DFT results

Ca5Ta4O15 [P-3c1] by r2SCAN → electron mass m* in the basal (ab) plane 1.1 m_0, electron effective mass along [001] 9.0 m_0
K4 O4 Os1 [C2/m] by r2SCAN → electron effective mass along the b axis 9.5 m_0, electron effective mass at 8° from the a axis 15 m_0, electron m* at 8° relative to the a–b plane normal 30 m_0
Au1 Br3 Cs4 [Cmmm] by r²SCAN+rVV10 → electron effective mass along the a axis 0.52 m_0, electron effective mass along [001] 0.57 m_0, electron effective mass along the b axis 3.0 m_0
Mg4 N4 Sn1 [P$\bar{1}$] by r2SCAN → m$_{e}$* at 23° from [011] 0.21 m_0, electron effective mass perpendicular to that direction 0.19 m_0
H6 O6 Sr2 Zn1 [P2$_{1}$/c] by r2SCAN → electron effective mass at 8° from the a axis 0.41 m_0, electron effective mass perpendicular to that direction 0.42 m_0
C$_{13}$H$_{16}$N$_{2}$O$_{3}$ [P$\bar{1}$] by r²SCAN+rVV10 → electron mass 5° off the c-axis 7.7 m_0, m$_{e}$* at 18° from [110] 17 m_0
Cl2 Cr1 F2 Na2 [P$\bar{1}$] by r²SCAN+U → m$_{e}$* at 17° from [11$\bar{1}$] 1.1 m_0, m$_{e}$* at 18° from [1$\bar{1}$1] 3.5 m_0, m$_{e}$* at 13° from [1$\bar{1}$$\bar{1}$] 21 m_0
At6 Cs2 Ta1 [I4/mmm] by r²SCAN+rVV10 → electron mass m* in the basal (ab) plane 1.8 m_0, electron effective mass along [001] 0.96 m_0